Compound; Symmetry; Case; experiment; Theory; Remark; Result
rhombohedral BaTiO3; R3m; +1.5% biaxial strain in the (0001) plane; unstrained BaTiO3 (tetragonal, P4mm): band gap 3.3 eV; GW (G0W0@PBE); -; theoretical VBM–CBM gap 4.4 eV
matlockite-type BaFCl; P4/nmm; -; -; DFT (PBE); without LO-TO splitting; maximum zone-center phonon frequency (no LO-TO splitting) 272 cm-1